[PBE0] Na2K2OICl (I4mm) (remark: doubtful: it includes the strain energy of another functional's geometry): energy of mixing from K2Na2OI2 and K2Na2OCl2 in the I4/mmm structure = 12.89 meV/atom